DFT results

- La/Nb-codoped ZrO2 in the antipolar Pbca phase, 6.25 cation% La and 6.25 cation% Nb, coherent with the (001) plane of the polar phase at -2% biaxial strain, in its own most stable orientation, one SQS supercell (Zr28La2Nb2O64): DFT (PBEsol) (remark: not checked against measurements) energy referenced to the polar Pca21 film -35.9 meV per formula unit
- Hf0.5Zr0.5O2 (polar orthorhombic Pca2₁) doped with Ba on 3.12% of the cation sublattice and charge-balanced by vacancies on 1.56% of O sites, coherent with the (001) plane of the polar phase at 0% biaxial strain, in its own most stable orientation, one SQS supercell (Zr16Hf15BaO63): HSE06 on r2SCAN+rVV10 geometries (remark: not checked against measurements) energy referenced to the polar Pca21 film 0.0 meV per formula unit
- tetragonal ZrO2 (P42/nmc) whose O sites are 3.12% vacant, uncompensated, constrained to polar-phase (001) (ε_biaxial = -2%), own most stable orientation, Zr32O62 per cell: DFT (PBEsol) (remark: the same calculation in r2SCAN+rVV10 missed its lab check) energy referenced to the polar Pca21 film 6.0 meV per formula unit
- tetragonal (P42/nmc) HfO2 with Er on 6.25% of the cation sites and compensating vacancies on 1.56% of the O sites, clamped to the polar phase's (111) plane at -2% biaxial strain, in its own lowest orientation, one quasi-random Hf30Er2O63 cell: HSE06 on r2SCAN+rVV10 geometries (remark: the same calculation in r2SCAN+rVV10 missed its lab check; the tetragonal cell is distorted, and is tetragonal only on average) energy referenced to the polar Pca21 film 4.5 meV per formula unit